First-principles data

Q: What does HSE06 on r2SCAN geometries give for an O atom (bonded to 3 Ga; 3.96 Å from the defect) at interstitial H (charge +1; as a hydroxyl; nearest metals Zn at 2.5 Å, Ga at 2.6 Å, In at 2.6 Å, Ga at 2.8 Å and Ga at 2.8 Å) in amorphous multicomponent oxide with In, Ga and Zn cations in a mole ratio of 1:4:1 (remark: such values missed their lab check; a learned potential made the glass; includes a lasting rearrangement of the glass)?
A: The quadrupole coupling C_Q of ¹⁷O is 5.32 MHz.